Computed values

According to r2SCAN, C on Si's site next to interstitial F in diamond cubic Si (Fd-3m) (charge +1, C1 but nearly Cs symmetry, local vibrational mode: the highest of 4, mainly a stretch of Si-C) has an ω_harm of 675 cm⁻¹, a vibrational wavenumber in the harmonic approximation using a cell with 64 sites and a single k point of 657 cm⁻¹, a harmonic frequency with ¹³C substituted for ¹²C at the defect C atom of 653 cm⁻¹ and a harmonic frequency with one ²⁸Si atom 1.73 Å from the defect's F replaced by ³⁰Si of 672 cm⁻¹.